Calculated properties

Crystal; Symmetry; Case; Method; Remark; Result; measured
monoclinic Pb3Se2Te(010) slab; #11; slab thickness = 4.4 Å; DFT (PBE); -; ionization potential 4.67 eV; -
monoclinic cobalt monogermanide(100) slab; -; slab thickness = 17.1 Å; DFT (PBEsol); -; near-Fermi-level density of states (DOS, window half-width ≈ 0.2 eV) 0.676 states/eV per atom; -
YIn2Cu3O6; C2/m; (010) surface, 10.1 Å film; DFT (PBEsol); -; ionization potential 4.68 eV; -
orthorhombic SnGeO4(010) slab; #65; slab thickness = 9.8 Å; DFT (PBE); -; electron affinity χ 6.50 eV; -
bcc wolfram(110) slab; -; slab thickness = 11.2 Å; DFT (PBEsol); -; surface energy γ 3.62 J m⁻²; W (Im-3m): mean surface energy = 2.9 J/m² (crystal-vapour)
rhombohedral InSc4N5; #166; Ca at the Sc position (site 2 of 2), 25% Ca-doped; optB88-vdW; doubtful: a missing or small moment may come from starting with too little spin, or none; "total magnetic moment per cell 0.000 μ_B; maximum spin magnetic moment on a single atom 0.000 μ_B"; -
tetragonal Lu2Si3N4O3(100) slab; #113; slab thickness = 3.8 Å; DFT (PBEsol); doubtful: it includes the strain energy of another functional's geometry; surface energy γ 1.76 J m⁻²; -
monoclinic BiSb3Te6; #6; -; r2SCAN+D4; doubtful: it includes the strain energy of another functional's geometry; formation energy -0.16 eV per atom; -
wolframite indium orthotantalate(001) slab; #13; slab thickness = 5.2 Å; DFT (PBEsol); -; surface energy γ 1.31 J m⁻²; -
trigonal Mo4Se7Te; #156; neutral Se vacancy (site 5 of 7), periodic cell with 36 atoms; PBE+D3(BJ); -; "average outward breathing displacement of the defect's nearest neighbours 0.027 Å; maximum atomic displacement in the host lattice 0.101 Å"; -
monoclinic Mo5W(100) slab; #12; slab thickness = 7.7 Å; SevenNet-0 (machine-learned potential); -; surface energy γ 2.92 J m⁻²; -
monoclinic Al2Ni3Sb2; #8; -; DFT (PBE); without LO-TO splitting; maximum zone-center phonon frequency (no LO-TO splitting) 294 cm⁻¹; -